Computed values

[HSE06] TiCuAl (space group Amm2), Li substituting for Cu (site 2 of 3), 1 in 12: density of states within about 0.4 eV of the Fermi level = 0.362 states/eV per atom, spin polarisation near the Fermi level = -0.40 %, net spin moment of the cell = 17.18 μB, largest spin moment on one atom = 1.289 μB
[PBEsol] SrGeSe3 (space group C2/m, No. 12), neutral Sr vacancy (V_Sr), 30-atom cell, from the pure elements: formation energy = 5.40 eV
[HSE12] Ti2SiMoC4 (space group P3m1), neutral Ti-on-Mo antisite (site 2 of 2), 48-atom cell: density of states within about 0.4 eV of the Fermi level = 0.232 states/eV per atom
[r2SCAN] Ta8Pd (space group I4/mmm): lattice constant a = 9.689 Å, lattice constant c = 3.381 Å, density = 16.26 g/cm³, mean distance to the nearest neighbour = 2.833 Å, shortest distance between two atoms = 2.828 Å
[PBEsol] InGa3AlP5 (indium gallium aluminum phosphide) (space group Cm, No. 8), (010) surface, 3.9 Å film: surface energy = 0.69 J/m2
[HSE06] CrPO5, Si substituting for P in a sheet, 1 in 4 (remark: doubtful): ionization potential = 8.28 eV
[PBEsol] SnGe13 (tin germanide) (space group P1, No. 1), Sb-on-Ge substitution (Sb_Ge) (site 12 of 13), 1 in 26: substitution energy = 0.75 eV
[r2SCAN] intermetallic CaPdAu (space group C2/m, No. 12): density of states within about 0.4 eV of the Fermi level = 0.337 states/eV per atom
[HISS+SOC] Cs2RbScF6 (cesium rubidium scandium fluoride) (space group Fm-3m, No. 225): calculated band gap = 9.73 eV
[r²SCAN+D3(BJ)] ZrTiVSe6 (zirconium titanium vanadium selenide) (space group Cm, No. 8): magnetic moment = 0.14 μB/atom
[PBEsol] intermetallic IrCo4Ni2 (space group R3m, No. 160), (11-20) surface, 3.8 Å film: magnetic moment = 1.25 μB/atom
[HSEsol] pyrite-type ruthenium dioxide, Au-on-Ru substitution (Au_Ru), 1 in 16: density of states within about 0.4 eV of the Fermi level = 0.239 states/eV per atom
[optB88-vdW] Pd13Te3 (palladium telluride) (space group Fd-3m, No. 227): density of states within about 0.4 eV of the Fermi level = 0.621 states/eV per atom
[r²SCAN+D4] cuprous oxide (Cu2O) (space group Pn-3m, No. 224), (311) surface, 6.4 Å film (remark: doubtful: it includes the strain energy of another functional's geometry): surface energy = 1.13 J/m2
[rVV10] SnH2F2 (space group P21, No. 4), Ga-on-Sn substitution (Ga_Sn), 1 in 6: lattice constant a = 5.180 Å, lattice constant b = 5.151 Å, lattice constant c = 5.751 Å, mean distance from the doped site to its 4 nearest neighbours = 2.004 Å, change in volume per atom = -1.194 %
[r2SCAN] intermetallic Mg2TiGa (space group P4/mmm, No. 123), Mo-on-Ti substitution (Mo_Ti), 1 in 8: density of states within about 0.4 eV of the Fermi level = 0.492 states/eV per atom
[SevenNet-l3i5 (machine-learned potential)] Zr3Mn3Ir3SiGe2 (space group Imm2, No. 44) (remark: doubtful: it relaxed to a cell whose proportions differ from the given one's by over 8%): shear modulus (Hill average) = 42.93 GPa, Young's modulus (Hill average) = 117.0 GPa, highest zone-centre vibration of the computed cell = 268.2 cm⁻¹, energy of mixing from ZrMnIrGe and ZrMnIrSi in the F-43m structure = -3.351 meV/atom, Poisson's ratio (Hill average) = 0.362, longitudinal speed of sound in a polycrystal = 4.254 km/s
[r2SCAN] MnHgC4N4S4 (space group P1, No. 1): largest spin moment on one atom = 4.124 μB
[HSE06+D3(BJ)] Cu2As2ClF9 (space group P1), far pair (remark: not the ground state; doubtful): calculated widest gap near the Fermi level = 3.918 eV
[HISS+SOC] ZnPbF6 (space group R-3): calculated smallest direct gap = 4.987 eV
[r²SCAN+rVV10+SOC] BiAs3S6 (space group P21/m, No. 11): calculated band gap = 0.88 eV
[HISS] Nb2Ti3C5 (niobium titanium carbide) (space group C2/m, No. 12), (100) surface, 13.3 Å film: work function = 3.97 eV
[PET-MAD-S 1.6 (machine-learned potential)] intermetallic TiV2 (space group I4/mmm, No. 139): lowest optical phonon at the zone centre (negative if imaginary) = 199.4 cm⁻¹
[r²SCAN-L] intermetallic Ca3Au4Sn (space group R-3m, No. 166), neutral Ca vacancy (V_Ca) (8-fold site), 32-atom cell, from the pure elements (remark: doubtful: it includes the strain energy of another functional's geometry): formation energy = 2.07 eV
[HSEsol] intermetallic LaPd5Al2 (space group I4/mmm, No. 139), (100) surface, 10.4 Å film: work function = 4.15 eV
[PET-OMat-S (machine-learned potential)] intermetallic CaPdAuAg (space group I-4m2, No. 119), Cd-on-Au substitution (Cd_Au), 1 in 8: substitution energy = 0.51 eV
[LDA] Mg3Nb6O11 (space group P-3m1), Sc substituting for Mg (4-fold site), 1 in 6 (remark: doubtful: it includes the strain energy of another functional's geometry): substitution energy = -1.11 eV
[r²SCAN+SOC] Sc4C2SSe (space group P-6m2, No. 187) (remark: doubtful: it includes the strain energy of another functional's geometry): formation energy = -1.52 eV/atom
[HSE06] intermetallic Sr2CaIr (space group Pnma, No. 62), Co-on-Ir substitution (Co_Ir), 1 in 8: density of states within about 0.4 eV of the Fermi level = 0.454 states/eV per atom
[HISS] HfTa3Nb2N6 (hafnium tantalum niobium nitride) (space group P3m1, No. 156), neutral Hf on the Ta site (Hf_Ta) (site 3 of 3), 48-atom cell: density of states within about 0.4 eV of the Fermi level = 0.131 states/eV per atom
[r2SCAN] ordered In0.1Al0.9Sb (space group P1, No. 1), neutral Sb vacancy (V_Sb) (site 3 of 10), 40-atom cell, from the pure elements: formation energy = 3.64 eV
[WC] NaAlP2Se6, neutral Al vacancy in a sheet, 40-atom cell, from the pure elements (remark: doubtful: it includes the strain energy of another functional's geometry): formation energy = 5.17 eV